a-HfO2 with an OH site density of 6.7 sites/nm², trimethoxy(propyl)silane adsorbed, 1.19 nm² of surface per supercell by transition-state theory on r2SCAN+rVV10 (remark: not checked against measurements; one patch of a glass that a learned potential made) -> Arrhenius activation energy for molecular desorption (250 °C) 1.42 eV, log10 of the desorption prefactor of the molecularly adsorbed species in s⁻¹ at 250 °C 20.7, log10 of the rate constant for non-dissociative desorption in s⁻¹ at 150 °C 3.7, log10 of the rate constant for non-dissociative desorption in s⁻¹ at 250 °C 7.0, log10 of the rate constant for non-dissociative desorption in s⁻¹ at 350 °C 9.2, log10 of the rate constant for non-dissociative desorption in s⁻¹ at 450 °C 10.7
amorphous InGaZnO4, O atom (bonded to 2 In, 1 Ga and 1 Zn; 3.47 Å from the defect) at an O vacancy (charge 0; the missing O was bonded to 2 In and 1 Zn; nearest metals Zn at 1.7 Å, In at 1.8 Å, In at 2.2 Å, Zn at 2.7 Å and Zn at 3.1 Å) by LAK on r2SCAN geometries (remark: such values missed their lab check; a learned potential made the glass) -> electric quadrupole coupling constant C_Q of the O-17 nucleus -2.83 MHz
oxygen vacancy with incorporated hydrogen near the interface between amorphous SiO2 and the amorphous InGaZnO4 beneath it, 1.3 angstroms inside the InGaZnO4 (amorphous) from interface 1 by TASK (remark: one site in one model; the glass itself may hold the carrier; the passivant doesn't stay bonded at the defect; includes a wider rearrangement of the stack; the same calculation in HSE06 missed its lab check) -> (+3/+1) charge transition level above the VBM of amorphous InGaZnO4 2.00 eV
Mo(110) (clean surface), (diethylamino)trimethylsilane adsorbed, 1.12 nm² of surface per supercell by rev-vdW-DF2//r2SCAN+rVV10 (remark: this method missed its lab check on desorption) -> E_ads of the molecule (negative = bound) -0.95 eV
manganese impurity at the (11-23)[1-100] symmetric tilt boundary in hexagonal close-packed ruthenium, solute at its minimum-energy site, area per solute 0.83 nm² by DFT-r2SCAN -> distance from the Mn solute to the nearest Ru atom 2.67 Å, Bader partial charge of the Mn impurity atom 0.77 e, m_Hirshfeld of the Mn solute 3.68 μ_B, Voronoi volume of the Mn solute 15.6 Å3
α-quartz silicon dioxide (P3_221), defect pair of a Hf dopant on a Si site and a vacancy on the O sublattice, M_tot = 0 μ_B at q = +2, M_tot = 1 μ_B at q = +1, metastable state at q = +2 by DD-r2SCAN (remark: one charge is never the lowest (negative U); such values missed their lab check) -> Franck–Condon relaxation energy in charge state +2 after a vertical transition from charge state +1 4.08 eV, Franck–Condon relaxation energy in charge state +1 after a vertical transition from charge state +2 1.68 eV
reaction Ni(tmeda)* → Ni(CH3N(CH3)CH2CHN(CH3)CH3)* + H* on Si-terminated NiSi2(111), tmeda: tetramethylethylenediamine by harmonic transition-state theory on optB88-vdW//rev-vdW-DF2 (remark: the same calculation in rev-vdW-DF2 missed its lab check on barriers) -> log10 of the forward rate constant in s⁻¹ at 200 °C 1.5, log10 of the forward rate constant in s⁻¹ at 300 °C 3.8, log10 of the forward rate constant in s⁻¹ at 400 °C 5.4, log10 of the backward rate constant in site⁻¹ s⁻¹ at 300 °C and unit coverages 4.1
the reaction Al(CH3)3* + TiF4* → Al(CH3)3F* + TiF3* on Al-terminated γ-TiAl(110) by r2SCAN+rVV10//rev-vdW-DF2 (remark: the same calculation in rev-vdW-DF2 missed its lab check; the energy of spin polarization is rev-vdW-DF2's; a much lower path may exist; only an estimate, as no saddle converged; the slab's lower magnetic state isn't used; further bonds break past the saddle) -> reaction barrier referenced to the separately adsorbed reactants 1.96 eV